BEEF-vdW gives AuSn₂ [Pnnm] (remark: doubtful: it relaxed to a cell whose proportions differ from the given one's by over 8%) a minimum optical phonon frequency ω_min at the Γ point (imaginary modes negative) of 37.32 cm-1.